Calculated properties

[LDA] Pb in a dilute Ir–Pb alloy at 700 °C and −0.3 GPa (remark: positive pressure is hydrostatic tension): binding energy of the solute–vacancy pair = 0.669 eV, solute-induced relaxation volume = 6.96 Å^3, effective attempt frequency = 2.07 THz, log₁₀ D_solute (cm²/s) = -20.40
[LDA] Sb in Cu at 400 °C and −0.5 GPa (remark: positive pressure is hydrostatic tension): binding energy of the solute–vacancy pair = 0.600 eV, solute-induced relaxation volume = 11.0 Å^3, Arrhenius activation energy of the solute diffusivity = 1.69 eV, log₁₀ D_solute (cm²/s) = -14.65